Relaxed structures from a DFT study of W on Zn's site in MgZnO2 (Pmc21)

They can include metastable forms and reference structures, such as a clean host or a free molecule. Learned potentials proposed many of the starting structures, and made any amorphous part.

A periodic cell (Mg16O32WZn15, charge +2, atomic moments summing to 1.9 μB), relaxed in r2SCAN with forces of up to 0.22 eV/Å left:
64
Lattice="-6.5291 5.614 5.1527 -6.5291 5.614 -5.1527 -6.5291 -5.614 5.1527" pbc="T T T"
Mg -6.553 4.562 -2.626
Mg -9.789 4.667 -2.56
O -8.178 3.742 -1.983
O -4.898 3.777 -1.983
O -9.803 6.529 -1.961
Mg -13.07 0.947 0.041
Mg -9.785 0.946 0.041
Mg -6.527 0.964 -0.008
Mg -3.27 0.964 -0.007
Zn -8.159 3.745 -0.004
Zn -4.899 3.74 0.009
Zn -11.427 3.77 0.034
Mg -13.045 6.589 0.004
Mg -9.81 6.59 0.006
Zn -11.428 9.354 -0.01
O -8.162 1.864 0.578
O -4.899 1.86 0.587
O -13.061 4.702 0.577
O -9.793 4.702 0.577
O -6.532 4.685 0.626
O -11.428 7.489 0.606
O -13.065 10.303 0.581
O -11.427 1.859 0.761
Mg -9.773 -1.051 2.527
Zn -14.814 1.915 2.527
Zn -8.04 1.915 2.526
Mg -13.11 4.723 2.529
Mg -9.746 4.725 2.528
Mg -6.537 -0.947 2.593
Zn -4.898 1.868 2.567
Mg -16.33 4.644 2.599
Mg -6.525 4.644 2.599
Zn -14.688 7.486 2.583
Zn -11.428 7.494 2.583
W -11.43 1.851 2.895
O -13.099 0.882 3.119
O -9.757 0.884 3.12
O -11.427 3.778 3.079
O -8.149 -1.871 3.169
O -4.898 -1.88 3.158
O -6.522 0.916 3.19
O -14.668 3.749 3.163
O -8.187 3.75 3.162
O -4.899 3.74 3.166
O -16.343 6.537 3.186
O -13.06 6.547 3.18
O -9.795 6.548 3.181
Zn -8.166 -1.869 5.149
O -11.426 1.865 5.116
Mg -13.133 0.902 5.177
Mg -9.721 0.9 5.179
Zn -14.684 3.744 5.152
Zn -8.171 3.744 5.151
Zn -11.427 3.836 5.239
O -8.164 -3.75 5.732
O -14.695 1.866 5.749
O -8.16 1.866 5.749
O -16.32 4.688 5.734
O -9.793 -0.931 5.779
O -13.062 4.702 5.767
O -9.793 4.702 5.766
Zn -14.697 1.873 7.736
Zn -11.427 1.866 7.958
O -13.042 0.924 8.338

A periodic cell (Mg16O32WZn15, charge +3, atomic moments summing to 0.9 μB), relaxed in r2SCAN with forces of up to 0.20 eV/Å left:
64
Lattice="-6.5291 5.614 5.1527 -6.5291 5.614 -5.1527 -6.5291 -5.614 5.1527" pbc="T T T"
Mg -6.555 4.528 -2.632
Mg -9.787 4.667 -2.566
O -8.181 3.746 -1.982
O -4.898 3.796 -1.967
O -9.801 6.52 -1.951
Mg -13.088 0.934 0.029
Mg -9.767 0.935 0.028
Mg -6.522 0.964 -0.008
Mg -3.275 0.964 -0.009
Zn -8.159 3.748 -0.008
Zn -4.899 3.728 0.025
Zn -11.428 3.814 0.03
Mg -13.044 6.59 0.017
Mg -9.811 6.591 0.017
Zn -11.428 9.343 -0.016
O -8.165 1.862 0.577
O -4.898 1.852 0.599
O -13.063 4.696 0.586
O -9.793 4.697 0.587
O -6.532 4.689 0.622
O -11.427 7.489 0.617
O -13.059 10.31 0.586
O -11.427 1.841 0.875
Mg -9.771 -1.087 2.521
Zn -14.885 1.959 2.506
Zn -7.97 1.959 2.506
Mg -13.109 4.719 2.535
Mg -9.747 4.719 2.535
Mg -6.538 -0.947 2.586
Zn -4.898 1.865 2.577
Mg -16.335 4.647 2.598
Mg -6.521 4.646 2.598
Zn -14.677 7.488 2.59
Zn -11.427 7.503 2.592
W -11.427 1.783 2.879
O -11.428 3.692 3.045
O -13.068 0.933 3.071
O -9.787 0.933 3.071
O -8.144 -1.868 3.17
O -4.898 -1.867 3.172
O -6.525 0.906 3.202
O -4.899 3.741 3.164
O -14.671 3.76 3.167
O -8.184 3.76 3.167
O -16.343 6.541 3.182
O -13.053 6.541 3.182
O -9.802 6.541 3.182
O -11.427 1.861 4.969
Zn -8.168 -1.866 5.145
Mg -13.137 0.902 5.213
Mg -9.719 0.903 5.213
Zn -14.694 3.743 5.153
Zn -8.162 3.743 5.153
Zn -11.428 3.849 5.236
O -8.161 -3.752 5.729
O -16.325 4.697 5.739
O -9.795 -0.925 5.774
O -14.693 1.868 5.751
O -8.162 1.868 5.751
O -13.062 4.695 5.758
O -9.794 4.695 5.758
Zn -14.707 1.874 7.742
Zn -11.427 1.879 8.013
O -13.041 0.926 8.335

A periodic cell (Mg16O32WZn15, atomic moments summing to 1.8 μB), relaxed in r2SCAN with forces of up to 0.11 eV/Å left:
64
Lattice="-6.5291 5.614 5.1527 -6.5291 5.614 -5.1527 -6.5291 -5.614 5.1527" pbc="T T T"
Mg -6.521 4.643 -2.567
O -4.96 3.592 -2.015
O -8.183 3.798 -2.028
O -9.832 6.555 -2.005
Mg -6.483 0.947 -0.037
Mg -13.05 0.97 0.046
Mg -3.259 0.954 -0.037
Zn -4.852 3.737 -0.018
Zn -8.118 3.806 -0.04
Zn -11.422 3.854 -0.011
Mg -9.8 6.594 -0.037
Zn -11.469 9.341 0.006
Mg -9.754 1.01 0.059
O -8.07 1.924 0.398
O -13.096 4.736 0.535
O -11.463 7.446 0.534
O -4.873 1.851 0.574
O -9.765 4.733 0.568
O -6.472 4.744 0.568
O -13.05 10.33 0.628
O -11.444 1.979 0.704
Zn -8.376 1.985 2.446
Mg -9.854 -1.148 2.521
Mg -3.28 -0.923 2.533
Zn -14.742 1.881 2.541
Mg -13.091 4.628 2.494
Mg -9.726 4.631 2.532
Mg -6.459 4.713 2.549
Zn -11.455 7.366 2.519
Mg -6.581 -0.904 2.563
Zn -4.977 1.869 2.555
W -11.068 1.706 2.706
Mg -16.316 4.626 2.726
Zn -14.663 7.504 2.654
O -11.428 3.688 3.024
O -8.179 -1.887 3.147
O -13.061 0.969 3.126
O -6.677 0.99 3.099
O -9.793 6.497 3.147
O -4.923 -1.783 3.168
O -14.66 3.726 3.195
O -4.907 3.734 3.191
O -8.061 3.867 3.168
O -13.066 6.451 3.152
O -16.351 6.554 3.199
O -10.405 0.341 3.691
Zn -8.192 -1.872 5.141
Mg -13.055 0.989 5.133
Mg -6.603 0.998 5.074
Zn -8.149 3.745 5.126
Zn -11.42 3.759 5.132
Zn -14.665 3.741 5.168
Mg -9.826 0.886 5.494
O -8.165 -3.756 5.717
O -14.694 1.859 5.744
O -16.331 4.692 5.715
O -13.037 4.694 5.738
O -9.805 4.696 5.709
O -11.462 1.919 5.801
O -8.19 1.88 5.794
O -9.772 -1.015 5.933
Zn -14.671 1.826 7.738
Zn -11.441 1.947 7.791
O -13.021 0.953 8.383

A periodic cell (Mg16O32WZn15, charge +1, atomic moments summing to 0.9 μB), relaxed in r2SCAN with forces of up to 0.26 eV/Å left:
64
Lattice="-6.5291 5.614 5.1527 -6.5291 5.614 -5.1527 -6.5291 -5.614 5.1527" pbc="T T T"
Mg -6.516 4.625 -2.553
O -4.967 3.58 -1.989
O -8.181 3.778 -2.014
O -9.836 6.547 -1.985
Zn -11.407 3.898 -0.071
Mg -9.707 0.957 -0.015
Mg -6.487 0.962 -0.028
Mg -3.261 0.973 -0.019
Zn -4.876 3.723 -0.006
Zn -8.114 3.791 -0.032
Mg -9.795 6.589 -0.02
Zn -11.452 9.337 0.005
O -8.089 1.91 0.437
O -11.458 7.44 0.54
O -4.88 1.847 0.6
O -13.059 4.7 0.568
O -9.777 4.71 0.596
O -6.485 4.741 0.573
O -13.041 10.305 0.641
O -11.419 1.867 0.713
Mg -3.257 -0.92 2.544
Zn -8.372 2.009 2.458
Mg -13.117 4.648 2.528
Mg -6.446 4.71 2.549
Zn -11.453 7.37 2.521
Mg -9.87 -1.166 2.569
Mg -6.599 -0.894 2.567
Zn -14.745 1.864 2.554
W -11.101 1.88 2.614
Zn -4.985 1.87 2.577
Mg -9.67 4.685 2.56
Zn -14.665 7.5 2.617
Mg -16.316 4.619 2.655
O -4.922 -1.802 3.137
O -13.035 0.962 3.102
O -6.702 0.989 3.12
O -11.403 3.683 3.099
O -8.178 -1.879 3.163
O -14.674 3.721 3.194
O -4.89 3.738 3.191
O -8.046 3.864 3.184
O -16.348 6.541 3.162
O -13.069 6.462 3.161
O -9.786 6.522 3.164
O -10.503 0.433 3.557
Zn -8.176 -1.882 5.148
Mg -13.05 0.977 5.113
Mg -6.595 0.983 5.094
Zn -8.131 3.725 5.139
Mg -6.565 -4.697 5.178
Zn -14.695 3.744 5.17
Zn -11.421 3.806 5.302
Mg -9.837 0.88 5.388
O -8.157 -3.755 5.732
O -14.684 1.859 5.738
O -11.451 1.923 5.746
O -13.066 4.708 5.744
O -9.775 4.708 5.721
O -8.205 1.854 5.767
O -16.339 4.708 5.774
O -9.775 -0.999 5.859
Zn -14.666 1.843 7.73
Zn -11.44 1.918 7.75
O -13.019 0.955 8.375

A periodic cell (Mg16O32WZn15, charge +1, atomic moments summing to 2.6 μB), relaxed in r2SCAN with forces of up to 0.19 eV/Å left:
64
Lattice="-6.5291 5.614 5.1527 -6.5291 5.614 -5.1527 -6.5291 -5.614 5.1527" pbc="T T T"
Mg -6.536 4.648 -2.564
O -4.925 3.713 -1.98
O -8.177 3.761 -1.986
O -9.804 6.534 -1.975
Mg -9.763 0.931 -0.068
Mg -6.53 0.958 0.004
Mg -3.284 0.957 0
Zn -8.167 3.75 -0.001
Zn -4.917 3.723 0.006
Zn -11.42 3.829 -0.046
Mg -9.797 6.591 -0.009
Zn -11.451 9.344 0.009
O -11.466 1.816 0.601
O -4.91 1.849 0.604
O -8.169 1.855 0.552
O -13.063 4.684 0.603
O -9.801 4.717 0.585
O -6.535 4.706 0.591
O -11.44 7.462 0.584
O -13.071 10.292 0.625
Zn -8.19 1.928 2.537
W -11.163 1.999 2.511
Mg -9.809 -1.074 2.578
Mg -6.566 -0.944 2.589
Mg -3.265 -0.944 2.574
Zn -14.704 1.862 2.575
Zn -4.923 1.855 2.588
Mg -13.146 4.7 2.568
Mg -9.764 4.662 2.558
Mg -6.515 4.662 2.563
Zn -14.689 7.501 2.586
Zn -11.441 7.456 2.569
O -4.912 -1.861 3.148
O -13.002 0.952 3.133
O -16.342 6.518 3.129
O -8.163 -1.893 3.176
O -6.595 0.931 3.171
O -14.709 3.737 3.18
O -4.918 3.733 3.182
O -11.497 3.783 3.202
O -8.136 3.784 3.19
O -13.076 6.532 3.189
O -9.804 6.519 3.179
O -9.869 0.786 3.29
Mg -6.597 -4.713 5.14
Mg -13.069 0.956 5.128
Mg -6.549 0.962 5.142
Zn -8.175 -1.895 5.159
Zn -14.709 3.742 5.163
Zn -8.171 3.734 5.165
Mg -9.792 0.895 5.29
Zn -11.458 3.778 5.274
O -8.176 -3.77 5.747
O -14.689 1.862 5.737
O -11.431 1.867 5.702
O -9.803 -0.976 5.79
O -8.175 1.852 5.752
O -16.346 4.708 5.77
O -13.091 4.705 5.772
O -9.809 4.694 5.753
Mg -9.82 -1.002 7.75
Zn -14.694 1.846 7.725
Zn -11.447 1.868 7.717
O -13.051 0.916 8.333

A periodic cell (Mg40O80WZn39, charge +4), relaxed in r2SCAN with forces of up to 0.25 eV/Å left:
160
Lattice="13.0582 0 0 6.5291 5.614 -10.3053 6.5291 11.228 5.1527" pbc="T T T"
O 8.162 7.338 -9.261
Mg 6.508 4.486 -7.771
Mg 9.817 4.485 -7.771
Zn 11.669 7.585 -7.785
Zn 17.706 7.581 -7.784
Mg 13.067 4.63 -7.726
Mg 16.313 4.631 -7.725
Zn 14.685 7.472 -7.705
Mg 13.081 10.297 -7.711
Mg 16.296 10.296 -7.709
Mg 9.88 10.369 -7.737
Mg 19.495 10.368 -7.737
W 8.161 7.44 -7.404
O 21.217 9.265 -7.309
O 6.598 6.529 -7.163
O 9.724 6.528 -7.163
O 13.074 12.169 -7.157
O 16.309 12.168 -7.156
O 13.061 6.5 -7.086
O 16.311 6.501 -7.086
O 11.416 9.369 -7.128
O 14.688 9.351 -7.13
O 17.961 9.366 -7.127
O 19.59 12.17 -7.102
O 22.85 12.17 -7.101
O 8.16 7.514 -5.305
Zn 14.694 3.746 -5.161
Mg 13.069 12.211 -5.168
Mg 16.314 12.21 -5.167
Zn 14.692 14.949 -5.212
Zn 17.97 14.974 -5.171
Zn 24.467 14.977 -5.169
Zn 4.878 3.719 -5.126
Zn 8.164 3.69 -5.137
Zn 11.449 3.717 -5.127
Mg 13.08 6.553 -5.115
Mg 16.299 6.554 -5.114
Zn 11.478 9.369 -5.124
Zn 14.686 9.361 -5.133
Zn 17.898 9.369 -5.124
Mg 19.579 12.222 -5.131
Mg 22.862 12.223 -5.129
Zn 21.218 14.977 -5.139
Mg 6.465 6.523 -4.969
Mg 9.856 6.523 -4.969
Zn 8.162 9.436 -4.767
O 11.44 7.487 -4.565
O 17.939 7.487 -4.564
O 9.819 10.31 -4.552
O 13.066 10.339 -4.552
O 16.31 10.337 -4.553
O 19.561 10.307 -4.555
O 11.443 13.107 -4.559
O 14.692 13.109 -4.558
O 17.941 13.105 -4.559
O 21.22 13.09 -4.553
O 6.542 4.672 -4.538
O 9.785 4.671 -4.539
O 13.063 4.687 -4.536
O 16.322 4.688 -4.536
O 14.689 7.485 -4.549
O 13.074 15.918 -4.544
O 16.308 15.918 -4.544
O 19.578 15.928 -4.537
O 22.859 15.929 -4.535
Zn 4.894 1.849 -2.569
Zn 8.162 1.847 -2.563
Zn 11.433 1.848 -2.57
Zn 14.69 1.851 -2.611
Mg 6.528 4.593 -2.561
Mg 9.794 4.593 -2.563
Mg 13.056 4.64 -2.585
Mg 16.324 4.64 -2.584
Zn 11.489 7.501 -2.554
Zn 14.687 7.494 -2.562
Zn 17.889 7.5 -2.552
Mg 13.075 10.291 -2.569
Mg 16.305 10.289 -2.57
Zn 11.434 13.088 -2.569
Zn 14.694 13.063 -2.573
Zn 17.96 13.085 -2.57
Zn 21.225 13.104 -2.568
Mg 9.85 10.304 -2.544
Mg 19.53 10.302 -2.546
Zn 8.155 7.477 -2.082
O 8.161 9.38 -2.121
O 4.882 3.735 -1.974
O 8.162 3.733 -1.956
O 11.44 3.734 -1.975
O 14.69 3.721 -1.955
O 6.505 6.508 -2.037
O 9.812 6.509 -2.04
O 13.069 6.502 -1.961
O 16.307 6.503 -1.961
O 11.447 9.362 -1.987
O 14.689 9.364 -1.983
O 17.932 9.362 -1.986
O 9.8 12.158 -1.978
O 13.061 12.157 -1.957
O 16.328 12.157 -1.96
O 19.591 12.155 -1.979
O 11.409 14.976 -1.957
O 14.691 14.986 -1.97
O 17.973 14.973 -1.958
O 21.219 14.977 -1.98
Zn 14.69 4.008 -0.076
Mg 3.317 0.904 -0.004
Mg 6.544 0.941 -0.009
Mg 9.778 0.941 -0.008
Mg 13.005 0.904 -0.003
Zn 4.911 3.744 -0.016
Zn 8.165 3.726 0.026
Zn 11.412 3.744 -0.018
Mg 6.477 6.533 0.008
Mg 9.845 6.532 0.005
Mg 13.057 6.607 0.003
Mg 16.322 6.606 0.003
Zn 8.157 9.422 0.015
Zn 11.444 9.364 0.012
Zn 14.691 9.361 0.009
Zn 17.933 9.364 0.014
Mg 9.799 12.203 -0.014
Mg 13.059 12.174 0.016
Mg 16.326 12.174 0.014
Mg 19.586 12.202 -0.015
O 8.161 7.472 0.42
O 8.161 1.849 0.624
O 4.884 1.857 0.613
O 11.438 1.857 0.614
O 3.271 4.697 0.626
O 6.521 4.678 0.621
O 9.804 4.679 0.623
O 13.051 4.697 0.626
O 11.427 7.477 0.591
O 14.69 7.468 0.607
O 17.953 7.476 0.593
O 9.792 10.32 0.569
O 13.061 10.303 0.609
O 16.319 10.305 0.61
O 19.584 10.321 0.572
O 11.425 13.079 0.609
O 14.693 13.07 0.607
O 17.96 13.079 0.608
O 21.221 13.091 0.586
Zn 8.164 7.497 2.504
Zn 4.903 7.519 2.587
Zn 11.421 7.518 2.584
Zn 14.692 7.526 2.593
Mg 9.795 10.288 2.55
Mg 13.062 10.279 2.577
Mg 16.318 10.28 2.579
Mg 19.584 10.287 2.552
O 8.161 9.366 3.109
O 11.417 9.389 3.158
O 14.69 9.386 3.184
O 17.962 9.39 3.16
O 13.05 12.148 3.191
O 16.333 12.149 3.192
O 9.767 12.152 3.22
O 19.615 12.152 3.221

A periodic cell (Mg40O80WZn39, charge +2, atomic moments summing to 1.9 μB), relaxed in r2SCAN with forces of up to 0.11 eV/Å left:
160
Lattice="13.0582 0 0 6.5291 5.614 -10.3053 6.5291 11.228 5.1527" pbc="T T T"
Mg 6.502 4.552 -7.77
Mg 9.82 4.553 -7.768
Zn 11.554 7.528 -7.775
Zn 17.828 7.523 -7.772
Mg 9.845 10.347 -7.76
Mg 19.533 10.345 -7.76
Mg 13.064 4.641 -7.729
Mg 16.313 4.643 -7.728
Zn 14.687 7.477 -7.724
Mg 13.066 10.278 -7.723
Mg 16.312 10.276 -7.721
W 8.158 7.464 -7.383
O 6.497 6.493 -7.162
O 9.825 6.496 -7.162
O 21.219 9.391 -7.21
O 13.06 6.514 -7.106
O 16.316 6.515 -7.104
O 11.409 9.364 -7.143
O 14.688 9.355 -7.137
O 17.969 9.361 -7.142
O 13.06 12.152 -7.146
O 16.314 12.151 -7.146
O 19.583 12.168 -7.116
O 22.849 12.17 -7.115
Zn 14.686 3.742 -5.152
O 8.162 7.478 -5.171
Mg 13.063 12.197 -5.165
Mg 16.317 12.196 -5.164
Zn 14.691 14.956 -5.189
Zn 17.956 14.979 -5.17
Zn 24.474 14.981 -5.169
Zn 4.873 3.721 -5.13
Zn 8.157 3.716 -5.15
Zn 11.445 3.718 -5.128
Mg 6.457 6.514 -5.102
Mg 9.866 6.513 -5.101
Mg 13.075 6.557 -5.131
Mg 16.303 6.559 -5.129
Zn 11.449 9.363 -5.144
Zn 14.688 9.364 -5.141
Zn 17.935 9.363 -5.143
Mg 19.577 12.214 -5.144
Mg 22.861 12.215 -5.144
Zn 21.216 14.977 -5.147
Zn 8.165 9.446 -5.04
O 11.438 7.48 -4.567
O 14.688 7.484 -4.559
O 17.942 7.479 -4.566
O 9.809 10.321 -4.555
O 13.057 10.324 -4.552
O 16.323 10.322 -4.554
O 19.576 10.32 -4.555
O 11.438 13.103 -4.562
O 14.69 13.096 -4.56
O 17.942 13.102 -4.562
O 21.219 13.091 -4.559
O 13.067 15.921 -4.561
O 16.311 15.923 -4.559
O 6.527 4.672 -4.544
O 9.792 4.67 -4.545
O 13.06 4.69 -4.53
O 16.315 4.691 -4.532
O 19.579 15.927 -4.544
O 22.854 15.927 -4.543
Zn 4.887 1.855 -2.559
Zn 8.164 1.859 -2.57
Zn 11.437 1.854 -2.562
Zn 14.693 1.862 -2.594
Mg 6.524 4.617 -2.575
Mg 9.796 4.618 -2.576
Mg 13.068 4.64 -2.561
Mg 16.311 4.642 -2.562
Zn 11.464 7.493 -2.569
Zn 14.687 7.492 -2.572
Zn 17.919 7.494 -2.568
Mg 9.819 10.286 -2.572
Mg 13.065 10.282 -2.572
Mg 16.319 10.281 -2.573
Mg 19.566 10.288 -2.572
Zn 11.43 13.086 -2.572
Zn 14.696 13.082 -2.57
Zn 17.964 13.086 -2.571
Zn 21.227 13.099 -2.569
Zn 8.159 7.478 -2.273
O 4.888 3.744 -1.984
O 8.161 3.746 -1.978
O 11.431 3.743 -1.984
O 6.523 6.517 -2.013
O 9.798 6.519 -2.015
O 13.064 6.517 -1.977
O 16.316 6.521 -1.978
O 8.163 9.37 -2.042
O 11.431 9.363 -1.991
O 14.691 9.368 -1.991
O 17.953 9.364 -1.991
O 9.796 12.144 -1.973
O 19.595 12.144 -1.974
O 13.062 12.152 -1.964
O 16.328 12.151 -1.965
O 11.408 14.97 -1.968
O 14.69 14.994 -1.988
O 17.971 14.969 -1.966
O 21.218 14.976 -1.98
O 14.69 3.724 -1.942
Mg 6.535 0.946 -0.014
Mg 9.789 0.946 -0.012
Mg 3.255 0.954 0.03
Mg 13.069 0.954 0.03
Zn 4.899 3.745 -0.009
Zn 8.165 3.736 0.007
Zn 11.425 3.744 -0.009
Zn 14.693 3.748 0.023
Mg 6.501 6.543 0.004
Mg 9.822 6.543 0.003
Mg 13.068 6.576 -0.01
Mg 16.313 6.579 -0.011
Zn 8.164 9.385 0.017
Zn 11.436 9.358 0.007
Zn 14.694 9.36 0.002
Zn 17.951 9.359 0.008
Mg 9.797 12.186 -0.004
Mg 13.058 12.178 0.011
Mg 16.326 12.178 0.01
Mg 19.589 12.184 -0.005
O 8.161 7.464 0.502
O 4.895 1.858 0.587
O 8.162 1.853 0.599
O 11.43 1.857 0.588
O 3.266 4.698 0.597
O 6.526 4.683 0.61
O 9.8 4.684 0.611
O 13.059 4.695 0.597
O 11.431 7.468 0.578
O 14.69 7.474 0.592
O 17.95 7.469 0.579
O 9.795 10.311 0.595
O 13.061 10.305 0.602
O 16.325 10.305 0.602
O 19.591 10.31 0.596
O 11.423 13.076 0.606
O 14.692 13.08 0.594
O 17.962 13.074 0.604
O 21.221 13.085 0.586
O 1.633 1.859 0.826
Zn 8.157 7.483 2.528
Zn 4.901 7.505 2.573
Zn 11.414 7.502 2.571
Zn 14.686 7.509 2.579
Mg 6.53 10.287 2.577
Mg 9.792 10.286 2.576
Mg 13.06 10.275 2.572
Mg 16.319 10.275 2.572
O 8.161 9.357 3.13
O 11.422 9.377 3.154
O 14.689 9.378 3.172
O 17.957 9.379 3.155
O 13.056 12.145 3.177
O 16.327 12.145 3.178
O 9.774 12.15 3.22
O 19.609 12.152 3.219

A periodic cell (Mg40O80WZn39, charge +3, atomic moments summing to 0.9 μB), relaxed in r2SCAN with forces of up to 0.12 eV/Å left:
160
Lattice="13.0582 0 0 6.5291 5.614 -10.3053 6.5291 11.228 5.1527" pbc="T T T"
O 8.161 7.445 -9.389
Mg 6.494 4.519 -7.779
Mg 9.827 4.516 -7.78
Zn 11.638 7.572 -7.794
Zn 17.74 7.573 -7.798
Mg 9.851 10.34 -7.753
Mg 19.524 10.341 -7.755
Mg 13.07 4.638 -7.731
Mg 16.308 4.64 -7.729
Zn 14.686 7.481 -7.72
Mg 13.074 10.296 -7.717
Mg 16.302 10.296 -7.714
W 8.162 7.401 -7.399
O 6.524 6.549 -7.207
O 9.796 6.547 -7.207
O 21.216 9.31 -7.237
O 13.065 6.507 -7.095
O 16.312 6.51 -7.095
O 11.418 9.371 -7.136
O 14.687 9.356 -7.134
O 17.959 9.371 -7.136
O 13.064 12.166 -7.147
O 16.312 12.166 -7.146
O 19.588 12.156 -7.11
O 22.844 12.156 -7.109
O 8.161 7.483 -5.295
Zn 14.689 3.743 -5.158
Mg 13.068 12.208 -5.163
Mg 16.314 12.207 -5.162
Zn 14.691 14.958 -5.2
Zn 17.967 14.981 -5.175
Zn 24.468 14.982 -5.171
Zn 4.869 3.721 -5.126
Zn 8.159 3.711 -5.143
Zn 11.454 3.719 -5.125
Mg 6.453 6.522 -5.057
Mg 9.868 6.521 -5.057
Mg 13.081 6.556 -5.119
Mg 16.3 6.558 -5.119
Zn 11.467 9.371 -5.136
Zn 14.688 9.366 -5.137
Zn 17.918 9.372 -5.135
Mg 19.575 12.219 -5.139
Mg 22.864 12.219 -5.138
Zn 21.217 14.976 -5.145
Zn 8.162 9.469 -5.021
O 6.531 4.682 -4.551
O 9.79 4.68 -4.553
O 11.438 7.484 -4.571
O 14.689 7.49 -4.555
O 17.942 7.486 -4.569
O 9.809 10.313 -4.559
O 16.317 10.333 -4.551
O 19.573 10.313 -4.559
O 11.441 13.109 -4.559
O 14.691 13.111 -4.552
O 17.941 13.109 -4.559
O 21.22 13.09 -4.558
O 13.069 15.928 -4.556
O 16.312 15.929 -4.556
O 13.064 4.69 -4.528
O 16.315 4.691 -4.529
O 13.062 10.335 -4.549
O 19.581 15.931 -4.542
O 22.855 15.931 -4.541
Zn 4.891 1.854 -2.566
Zn 8.164 1.859 -2.573
Zn 11.436 1.852 -2.568
Zn 14.692 1.857 -2.611
Mg 6.524 4.615 -2.575
Mg 9.797 4.614 -2.577
Mg 13.07 4.636 -2.564
Mg 16.308 4.638 -2.564
Zn 11.476 7.495 -2.564
Zn 14.688 7.496 -2.567
Zn 17.908 7.497 -2.56
Mg 9.823 10.289 -2.567
Mg 13.069 10.291 -2.567
Mg 16.314 10.29 -2.568
Mg 19.561 10.289 -2.566
Zn 11.427 13.088 -2.57
Zn 14.696 13.087 -2.566
Zn 17.967 13.087 -2.57
Zn 21.227 13.099 -2.57
Zn 8.164 7.485 -2.153
O 4.887 3.743 -1.985
O 8.161 3.747 -1.979
O 11.433 3.741 -1.987
O 6.519 6.518 -2.017
O 9.806 6.516 -2.018
O 13.067 6.511 -1.974
O 16.313 6.513 -1.974
O 8.163 9.379 -2.04
O 11.435 9.363 -1.995
O 14.691 9.37 -1.988
O 17.947 9.365 -1.993
O 9.798 12.147 -1.979
O 19.594 12.147 -1.979
O 13.063 12.164 -1.963
O 16.327 12.164 -1.964
O 11.404 14.978 -1.962
O 14.69 15.02 -1.982
O 17.976 14.977 -1.961
O 21.219 14.975 -1.981
O 14.69 3.712 -1.929
Mg 3.278 0.94 0.012
Mg 6.54 0.944 -0.022
Mg 9.781 0.943 -0.022
Mg 13.044 0.94 0.012
Zn 4.903 3.748 -0.017
Zn 8.164 3.737 0.006
Zn 11.415 3.749 -0.021
Zn 14.69 3.798 0.017
Mg 6.489 6.54 0.01
Mg 9.833 6.54 0.011
Mg 13.067 6.579 -0.007
Mg 16.312 6.579 -0.006
Zn 8.162 9.407 0.035
Zn 11.44 9.359 0.006
Zn 14.693 9.356 0.004
Zn 17.943 9.358 0.009
Mg 9.8 12.189 -0.011
Mg 13.058 12.178 0.012
Mg 16.326 12.178 0.011
Mg 19.586 12.188 -0.012
O 8.161 7.467 0.478
O 4.894 1.858 0.59
O 8.161 1.855 0.605
O 11.428 1.858 0.587
O 3.265 4.688 0.607
O 6.524 4.68 0.615
O 9.799 4.682 0.617
O 13.055 4.687 0.605
O 11.436 7.469 0.583
O 14.69 7.468 0.598
O 17.945 7.468 0.584
O 9.8 10.315 0.592
O 13.062 10.304 0.599
O 16.322 10.305 0.6
O 19.583 10.315 0.593
O 11.424 13.08 0.604
O 14.692 13.083 0.593
O 17.962 13.078 0.603
O 21.221 13.086 0.578
Zn 8.159 7.493 2.52
Zn 4.893 7.505 2.577
Zn 11.423 7.505 2.576
Zn 14.687 7.51 2.583
Mg 9.798 10.288 2.569
Mg 13.064 10.275 2.568
Mg 16.316 10.274 2.569
Mg 19.582 10.288 2.57
O 8.161 9.366 3.123
O 11.424 9.38 3.155
O 14.689 9.376 3.176
O 17.955 9.38 3.157
O 13.056 12.146 3.174
O 16.328 12.146 3.174
O 9.772 12.155 3.218
O 19.611 12.155 3.219
